r²SCAN run on Re in P6_3/mmc, hexagonal, in shear on (0001) along [2-1-10], other stresses relaxed (remark: in r2SCAN the structure is unstable, or nearly so, even before it's strained) finished: length of the most stretched Re–Re bond at 13% shear strain = 2.914 angstrom, length of the most stretched Re–Re bond at 14% shear strain = 2.929 angstrom, length of the most stretched Re–Re bond at 17.5% shear strain = 2.986 angstrom